r2SCAN gives Ge substituting for O in rutile SnO2 (space group P42/mnm) (25% Ge) a spectral reflectance at 589 nm of 32.05 %, an extinction coefficient k at 589 nm of 1.616, an index of refraction at 193 nm of 1.607 and an extinction coefficient k at 193 nm of 1.100.